Computed values

Ti4ReOs3 (Im-3m)
functional: phonons alone in r²SCAN, at 300 K
mean free path of conduction electrons at 300 K with the r2SCAN meta-GGA: 25.2 nm